## TaOBr3 (P42/mnm, #136)
r²SCAN results
net magnetic moment: 0.00 μB/atom

## NaNbO2 (P-6m2, #187)
r²SCAN results
net magnetic moment: 0.00 μB/atom